Computed values

crystal & space group & case & functional & result & measured \\
\hline
CdMgS$_{2}$ & P$\bar{6}$m2 & - & rev-vdW-DF2 & density 3.132 g/cm³; mean distance to the nearest neighbour 2.447 Å; lattice constant a 4.198 Å; lattice constant c 13.96 Å; mean distance from the S site to its first shell of neighbours 2.490 Å & - \\
B$_{6}$As$_{5}$N & P31m & - & DFT-PBE & density 5.078 g/cm³; mean distance to the nearest neighbour 1.866 Å; lattice constant a 5.643 Å; lattice constant c 5.376 Å; mean distance from the As site to its 4 nearest neighbours 2.092 Å & - \\
NbTaC$_{2}$ & P4/mmm & - & DFT-PBEsol & density 11.27 g/cm³; mean distance to the nearest neighbour 2.220 Å; lattice constant a 3.144 Å; lattice constant c 4.440 Å; mean distance from the Nb site to its 6 nearest neighbours 2.222 Å & - \\
ceria (cerium dioxide) & - & +1% uniaxial deformation along [110] & DFT-PBE & density 6.963 g/cm³; mean distance to the nearest neighbour 2.360 Å; shortest distance from O to its first shell of neighbours 2.360 Å; longest distance from O to its first shell of neighbours 2.383 Å; mean transverse strain -0.343 % & unstrained CeO2 (Fm-3m): density 7.3 g/cm³ (given as specific gravity) \\
Sr$_{2}$ZrSnO$_{6}$ & I4/m & - & DFT-PBEsol & density 5.914 g/cm³; mean distance to the nearest neighbour 2.169 Å; lattice constant a 5.720 Å; lattice constant c 8.258 Å; mean distance from the Zr site to its 6 nearest neighbours 2.076 Å & - \\
Sn$_{2}$CSi$_{5}$ & Cmm2 & - & DFT-PBE & density 3.897 g/cm³; mean distance to the nearest neighbour 2.224 Å; lattice constant a 7.650 Å; lattice constant b 7.817 Å; lattice constant c 5.556 Å; mean distance from the C site to its 4 nearest neighbours 2.160 Å & - \\
PbSrZr$_{2}$O$_{6}$ & Amm2 & - & DFT-PBE & density 6.471 g/cm³; mean distance to the nearest neighbour 2.135 Å; lattice constant a 8.327 Å; lattice constant b 5.888 Å; lattice constant c 6.001 Å; mean distance from the Pb site to its 12 nearest neighbours 3.004 Å & - \\
MoNi$_{3}$Ge$_{2}$Si$_{2}$ & Pm & - & DFT-PBE & density 7.124 g/cm³; mean distance to the nearest neighbour 2.389 Å; lattice constant a 5.609 Å; lattice constant b 3.156 Å; lattice constant c 6.234 Å; β of the conventional cell 90.67 ° & - \\
Cd$_{2}$HgCl$_{6}$ & Immm & - & DFT (LDA) & density 4.978 g/cm³; mean distance to the nearest neighbour 2.526 Å; lattice constant a 5.709 Å; lattice constant b 6.613 Å; lattice constant c 11.28 Å; mean distance from the Cl site to its 10 nearest neighbours 3.191 Å & - \\
c-titanium(IV) sulfide & - & under biaxial strain of -0.75% in the (001) plane & DFT-PBEsol & density 3.373 g/cm³; mean distance to the nearest neighbour 2.402 Å; shortest distance from Ti to its first shell of neighbours 2.402 Å; longest distance from Ti to its first shell of neighbours 2.410 Å; strain normal to the (001) plane 0.706 % & unstrained TiS2 (hexagonal, P-3m1): density 3.22 g/cm³ \\
NbWSe$_{4}$ & P$\bar{6}$m2 & - & PBE+D3(BJ) & density 8.008 g/cm³; mean distance to the nearest neighbour 2.564 Å; lattice constant a 3.349 Å; lattice constant c 12.65 Å; mean distance from the Nb site to its 6 nearest neighbours 2.580 Å & - \\
NbMoS3Se & P3m1 & - & PBE+D3(BJ) & density 5.455 g/cm³; mean distance to the nearest neighbour 2.453 Å; lattice constant a 3.256 Å; lattice constant c 12.07 Å; mean distance from the Nb site to its 6 nearest neighbours 2.455 Å & - \\